Simulation summary

According to DFT-PBEsol, W2CoRh (P1) has a DOS near EF (about ±0.4 eV) of 0.817 states/eV per atom. At the DFT-HSE06 level, Y8ZnAl2 (P-1) shows a DOS near EF (about ±0.4 eV) of 0.768 states/eV per atom. At the DFT-PBEsol level, CoV2S4 (#12) shows a DOS near EF (about ±0.4 eV) of 0.634 states/eV per atom, a VRH shear modulus G of 90.29 GPa, a Young's modulus (Voigt–Reuss–Hill average) of 220.6 GPa, a Poisson's ratio (Hill) of 0.222, a longitudinal wave speed cL in a polycrystal of 7.092 km/s and a transverse wave speed cT in a polycrystalline solid of 4.242 km/s. At the r2SCAN+SOC level, In substituting for Ga (site 2 of 2) in Ti12ZnGa3 (P4/mmm) (1 in 6) shows a DOS near EF (about ±0.4 eV) of 1.089 states/eV per atom. According to WC, Br substituting for B in α-MoB2 (P6/mmm) (1 in 16) has a DOS near EF (about ±0.4 eV) of 0.418 states/eV per atom. At the DFT-r2SCAN level, HfMnPd14 (#123) shows a DOS near EF (about ±0.4 eV) of 0.927 states/eV per atom, a DOS spin polarization near EF of -7.71 % and a max. atomic spin moment ms of 4.128 Bohr magnetons. At the DFT-PBEsol level, a gallium atom occupying an aluminum lattice site in A15 Nb3Al (25% Ga substitution) (remark: doubtful: the cells may differ in a second way, such as a distortion that only some of them made, so their differences needn't come from the stated change) shows a DOS near EF (about ±0.4 eV) of 1.254 states/eV per atom. At the rVV10 level, HfNb2WC4 (#8) shows a DOS near EF (about ±0.4 eV) of 0.344 states/eV per atom. According to TM, Pt3Al (P4/mbm) has a DOS near EF (about ±0.4 eV) of 0.528 states/eV per atom. According to DFT-r2SCAN, a boron atom occupying a carbon lattice site in YCoC (#131) (1 of 8 replaced) has a DOS near EF (about ±0.4 eV) of 0.430 states/eV per atom, a DOS spin polarization near EF of -16.45 %, a M_tot per cell of 9.276 Bohr magnetons and a max. atomic spin moment ms of 1.348 Bohr magnetons. According to DFT-PBEsol, RuCuAl3 (#107) has a DOS near EF (about ±0.4 eV) of 0.319 states/eV per atom. According to DFT-HSE06, PtPd9Bi2 (#123) has a DOS near EF (about ±0.4 eV) of 0.551 states/eV per atom. At the TASK level, SnGeTe3 (Ima2) shows a DOS near EF (about ±0.4 eV) of 0.302 states/eV per atom. According to r2SCAN+D3(BJ)-ATM, a tungsten atom occupying a titanium lattice site in Ti4TaN4 (#87) (1 of 16 replaced) has a DOS near EF (about ±0.4 eV) of 0.377 states/eV per atom. At the DFT-r2SCAN level, B substituting for Si (site 6 of 6) in Si2CGe (Pmm2) (1 in 24) shows a DOS near EF (about ±0.4 eV) of 0.105 states/eV per atom. According to HSE03, Pt2CuZn (#123) (remark: doubtful: the average over energy may be far from the value at the Fermi level itself, and can even change the other way) has a DOS near EF (about ±0.4 eV) of 0.320 states/eV per atom. According to DFT-HSE06, a germanium atom occupying a vanadium lattice site in A15 V3Au (#223) (1 of 24 replaced) has a DOS near EF (about ±0.4 eV) of 0.778 states/eV per atom. At the DFT-HSE06 level, Ge substituting for Si (site 2 of 4) in Pd3NiSi4 (Pm) (1 in 16) shows a DOS near EF (about ±0.4 eV) of 0.229 states/eV per atom. At the vdW-DF-cx level, PuAl3 (R-3m) (remark: not the ground state) shows a DOS near EF (about ±0.4 eV) of 1.664 states/eV per atom, a DOS spin polarization near EF of 72.56 % and a max. atomic spin moment ms of 5.000 Bohr magnetons. According to DFT-r2SCAN, an aluminum atom occupying a zinc lattice site (5-fold site) in Ca2Pt4Zn3Sn (#115) (1 of 12 replaced) has a DOS near EF (about ±0.4 eV) of 0.336 states/eV per atom. According to HSE03, LaYP2 (P4/mmm) has a DOS near EF (about ±0.4 eV) of 0.070 states/eV per atom. At the DFT-PBEsol level, Pd4Pt2Ge3 (#38) shows a DOS near EF (about ±0.4 eV) of 0.229 states/eV per atom, a VRH shear modulus G of 49.21 GPa, a Young's modulus (Voigt–Reuss–Hill average) of 136.0 GPa, a maximum zone-centre vibrational frequency of the computational cell of 247.5 1/cm, a Poisson's ratio (Hill) of 0.382 and a longitudinal wave speed cL in a polycrystal of 4.497 km/s. At the DFT-HSE06 level, a hafnium atom occupying a tantalum lattice site in MgTaRh2 (#123) (1 of 8 replaced) shows a DOS near EF (about ±0.4 eV) of 0.470 states/eV per atom. At the DFT (LDA) level, In7Ag (P-6m2) shows a DOS near EF (about ±0.4 eV) of 0.431 states/eV per atom. At the DFT-HSE06 level, the neutral oxygen interstitial in Sc5Bi4Te (#87) (30 atoms per supercell) shows a DOS near EF (about ±0.4 eV) of 0.175 states/eV per atom. According to DFT-r2SCAN, a neutral Ir vacancy (next to 6 La and 1 Ni) in La6Ir2PtNi (R3) (30-atom cell) has a DOS near EF (about ±0.4 eV) of 0.862 states/eV per atom. At the DFT-HSE06 level, Zr substituting for Hf in Hf2Ta2AlC3 (P63/mmc) (25% Zr) shows a DOS near EF (about ±0.4 eV) of 0.215 states/eV per atom. At the optB86b-vdW level, Mg3HfZr12 (#123) shows a DOS near EF (about ±0.4 eV) of 1.147 states/eV per atom. At the SCAN+rVV10 level, Sr3Mg2Au4Ga2 (P-3m1) shows a DOS near EF (about ±0.4 eV) of 0.489 states/eV per atom. According to optB88-vdW, Sc5SiS5 (C2/m) has a DOS near EF (about ±0.4 eV) of 0.231 states/eV per atom. At the SG4 level, the neutral nickel self-interstitial in RhNi3Se8 (#164) (36 atoms per supercell) shows a DOS near EF (about ±0.4 eV) of 0.476 states/eV per atom. According to r2SCAN+rVV10, the neutral gallium vacancy in RhCoZnGa (#216) (32 atoms per supercell) (remark: doubtful) has a DOS near EF (about ±0.4 eV) of 0.702 states/eV per atom.